TiMoSi2, (100) film, about 8 Å thick (on the ordered crystal's own axes), with Hf for the outermost Ti by PBE+rVV10L → work function Φ 4.10 eV
niobium, (0 0 1) slab, t_film = 9.9 Å by rev-vdW-DF2 → work function Φ 3.74 eV [observed: work function = 4.02 eV (bcc, single crystal, (001) face)]
molybdenum ditelluride, Re-on-Mo substitution (Re(Mo)) in a sheet, 14.3% Re substitution by DFT (LDA) → work function Φ 3.95 eV
TiTaC₂ (space group R-3m, No. 166), (11-20) slab, t_film = 9.3 Å by DFT-PBEsol → work function Φ 4.07 eV
Hf₂CN (space group Pmmn, No. 59), (0 1 0) slab, t_film = 4.6 Å by DFT-PBE → work function Φ 2.50 eV
yttrium dodecaboride (space group Fm-3m, No. 225), (0 0 1) slab, t_film = 11.2 Å by DFT-r2SCAN → work function Φ 5.35 eV [observed: YB12 (Fm-3m): work function = 4.6 eV]
CoCu (space group P-6m2, No. 187), (11-20) slab, t_film = 7.4 Å by DFT-PBEsol → work function Φ 4.53 eV
ordered Hf₀.₅Zr₀.₅C (space group R-3m, No. 166), (10-10) slab, t_film = 4.8 Å by DFT-PBE → work function Φ 3.88 eV
NbSnPtSe₄S₂, two-dimensional structure by optB88-vdW (remark: doubtful) → work function Φ 5.07 eV
ruthenium dioxide, (100) surface slab, t ≈ 9 Å, outermost O atoms replaced with S by r²SCAN+rVV10 → work function Φ 5.65 eV
CrB-type YbSi (space group Cmcm, No. 63), (0 0 1) slab, t_film = 15.3 Å by DFT-PBEsol → work function Φ 3.40 eV
rock-salt ZrN (space group Fm-3m), (001) surface, 11.4 Å film by optB86b-vdW → work function Φ 2.59 eV [observed: ZrN (Fm-3m): work function = 3.9 eV]
CoFe (space group Pm-3m, No. 221), (1 1 0) slab, t_film = 11.6 Å by DFT-PBEsol (remark: doubtful: the cells may differ in a second way, such as a distortion that only some of them made, so their differences needn't come from the stated change) → work function Φ 4.94 eV
LiNiSSe (space group P3m1), (11-20) surface, 6.9 Å film by PBE+rVV10L → work function Φ 4.88 eV
PtPdGeSi (space group Pmc2₁, No. 26), (0 1 0) slab, t_film = 18.5 Å by DFT (LDA) → work function Φ 5.01 eV
Zr₂NbMoC₄ (space group C2/m, No. 12), (0 1 0) slab, t_film = 8.0 Å by DFT-r2SCAN → work function Φ 3.41 eV
MoAl₁₂ (space group Im-3, No. 204), (0 0 1) slab, t_film = 11.4 Å by DFT (LDA) → work function Φ 4.16 eV
Ag₂Al₃ (space group C2/m, No. 12), (0 0 1) slab, t_film = 15.0 Å by DFT-PBE → work function Φ 4.26 eV
YMnAl (space group P4/nmm, No. 129), (1 0 0) slab, t_film = 8.4 Å by DFT-r2SCAN → work function Φ 3.65 eV
vacancy-ordered double perovskite cesium hexachlorotungstate(IV), (1 1 0) slab, t_film = 14.3 Å by vdW-DF-C09 → work function Φ 4.06 eV
NbSnS₂Se₂ (space group Cm, No. 8), two-dimensional structure, 2 ML by PW91 → work function Φ 5.57 eV
hexagonal tungsten disilicide, (0001) slab, t_film = 8.8 Å by MS2 → work function Φ 4.28 eV [observed: WSi2 (I4/mmm): work function = 4.62 eV]
molybdenum, (0 0 1) slab, t_film = 4.7 Å by WC → work function Φ 4.10 eV [observed: work function = 4.4 eV (single crystal, (001) face)]
Ru₂CSi (space group P2₁, No. 4), (1 0 0) slab, t_film = 4.4 Å by DFT-PBEsol → work function Φ 4.54 eV
AlNb₂ (space group P6₃/mmc, No. 194), (11-20) slab, t_film = 4.6 Å by DFT-PBEsol → work function Φ 4.55 eV
TiNbO₄, (100) surface slab, ~13 Å slab cut parallel to {110} of the tetragonal parent structure, with Se occupying the outermost O sites by DFT-PBEsol → work function Φ 5.07 eV
PdNi₃Si₄ (space group P2₁/m, No. 11), (0 1 0) slab, t_film = 8.5 Å by DFT-PBE → work function Φ 4.73 eV
silver, (111) surface slab, t ≈ 10 Å, outermost Ag atoms replaced with Sn by DFT-PBEsol → work function Φ 3.96 eV
niobium nitride, (10-10) surface slab, ~8 Å thick by DFT-PBEsol → work function Φ 3.71 eV
SrCu₂O₃ (space group Pmmn, No. 59), (1 0 0) slab, t_film = 8.0 Å by DFT-PBE → work function Φ 4.23 eV
ordered Zn₀.₅Cd₀.₅O (space group P4/mmm, No. 123), (1 1 0) slab, t_film = 9.0 Å by LDA+U → work function Φ 4.98 eV
CaBe2Ge2 (space group P4/nmm), (100) surface, 8.1 Å film by PW91 → work function Φ 4.05 eV